Calculations on Ni1 Pt1 Si2 Ti2 (space group P-4m2, tetragonal) with TASK yield an electron effective mass of 1.02 m_e.

With rev-vdW-DF2, we obtain for a sheet of 2H-WTe2 (space group P63/mmc) (1 layer) an electron effective mass of 0.32 m_e.

With WC, we obtain for Lu1 Nb1 O8 Si2 (space group I-4m2, tetragonal) an electron effective mass of 2.10 m_e.

With mBJ, we obtain for Ag1 Ga1 Mg2 S4 (space group Pmn21, orthorhombic) an electron effective mass of 0.32 m_e.

With rev-vdW-DF2, we obtain for ordered GeS0.5Se0.5 (space group P21/m, monoclinic) an electron effective mass of 0.26 m_e.

With r2SCAN+rVV10, we obtain for B2 C1 Se1 (space group R3m, rhombohedral) (remark: doubtful) an electron effective mass of 0.50 m_e.

With r2SCAN, we obtain for Cd3Hg2S4Se (space group R3m) an electron effective mass of 0.06 m_e.

With PBEsol, we obtain for Bi1 F4 In1 (space group P21, monoclinic) an electron effective mass of 0.82 m_e.

With PBE, we obtain for ScCdInO4 (space group R3m) an electron effective mass of 0.24 m_e.

With LDA, we obtain for ordered CaMo0.5W0.5O4 (space group I-4, tetragonal) (remark: doubtful) an electron effective mass of 4.28 m_e.

With PBE, we obtain for Al1 In1 O3 (space group C2/m, monoclinic) an electron effective mass of 0.29 m_e.

With LDA, we obtain for ordered Mg0.5Zn0.5Al2S4 (space group F-43m, cubic) an electron effective mass of 0.39 m_e.